DFT results

[r²SCAN] KZn(CO3)F (P-6c2, No. 188): highest longitudinal-optic (LO) polar mode frequency = 1553 cm-1
[r²SCAN+U] škáchaite (CaCo(CO3)2): u_rms of Ca along c at 298 K = 0.087 angstrom, u_rms,⊥c(Ca, 298 K) = 0.091 angstrom, u_rms of Co along c at 298 K = 0.090 angstrom, u_rms,⊥c(Co, 298 K) = 0.077 angstrom, u_rms of C along c at 298 K = 0.088 angstrom, u_rms,⊥c(C, 298 K) = 0.080 angstrom
[HSE] ZnTiF6 (R-3): ε∞ = 2.38, RI = 1.54, birefringence magnitude = 0.012, R (below Eg) = 0.046, optical polarizability = 7.78 Å³ per formula unit
[r²SCAN and r²SCAN+rVV10] Na2ZnSn2S6 (Fdd2, No. 43): highest longitudinal-optic (LO) polar mode frequency = 396 cm-1
[r²SCAN] Ge2ON2 (Cmc2_1, No. 36), T = 300 K: lattice component of thermal conductivity (κl) = 43 W/m-K, κ_lat without phonon-isotope scattering = 45 W/m-K, lattice thermal conductivity including grain-boundary scattering (100 nm grains) = 16 W/m-K, phonon thermal diffusivity = 21 mm²/s, volumetric heat capacity at constant volume = 2.01 MJ/(m³ K), heat-capacity-weighted anharmonic phonon linewidth as a percentage of frequency = 0.63
[HSE06 with spin–orbit coupling] YPSe4 (P-1, No. 2), hole-type charge carriers: thermoelectric power at 900 K and a carrier density of 1e+18 cm⁻³ = 734 uV/K, thermoelectric power at 900 K and a carrier density of 1e+19 cm⁻³ = 536 uV/K, thermoelectric power at 900 K and a carrier density of 1e+20 cm⁻³ = 338 uV/K, thermoelectric power at 900 K and a carrier density of 1e+21 cm⁻³ = 143 uV/K
[r²SCAN and r²SCAN+rVV10] TiP2S6 (Fdd2) (remark: signs depend on the cell's orientation): Pockels tensor component r23 = 9.17 pm/V, Pockels tensor component r33 = -8.52 pm/V, Pockels tensor component r42 = 6.60 pm/V, Pockels tensor component r13 = 4.91 pm/V, Pockels tensor component r51 = 1.76 pm/V
[HSE] SrCo2(AsO4)2 (P-1, No. 2): ε∞ = 3.22, RI = 1.79, birefringence magnitude = 0.058, R (below Eg) = 0.081, optical polarizability = 17.0 Å³ per formula unit
[r²SCAN] LaPtAuGa2 (P4/nmm, No. 129): λep = 0.70, proportion of the total e-ph coupling strength λ carried by the three lowest-lying branches = 33 %, critical temperature for superconductivity = 2.1 K, anisotropic Tc = 2.1 K, critical temperature Tc estimated with McMillan's equation = 2.3 K, critical temperature Tc estimated with the Allen–Dynes equation = 2.4 K
[r²SCAN+rVV10] Ca6ZrSe8 (Fm-3m, No. 225), T = 300 K: frequency below which phonons contribute 50% of κL in 100 nm grains = 79 cm-1, frequency below which phonons contribute 90% of κL in 100 nm grains = 170 cm-1
[r²SCAN+U] MnGaMoO6 (P4_2nm, No. 102): vibrational free energy F_vib at T = 50 K = 75 meV per atom, vibrational free energy F_vib at T = 100 K = 75 meV per atom, vibrational free energy F_vib at T = 200 K = 69 meV per atom, vibrational free energy F_vib at T = 298 K = 56 meV per atom, vibrational free energy F_vib at T = 600 K = -16 meV per atom, vibrational free energy F_vib at T = 1000 K = -166 meV per atom
[r²SCAN] ordered Hf0.75Zr0.25O2 (P-1, No. 2): position of the strongest Raman peak = 654 cm-1, area fraction of the most intense Raman line in per cent = 10, Raman efficiency (strongest line) = 59 ×10⁻⁹ per cm per sr, total Raman scattering efficiency S = 570 ×10⁻⁹ per cm per sr, average electronic permittivity εel = 4.62